2D heterostructure MoTe2/arsenene / r²SCAN+rVV10 / binding energy 13.96 meV/Å² / spacing 3.798 Å / interface dipole -0.051 eV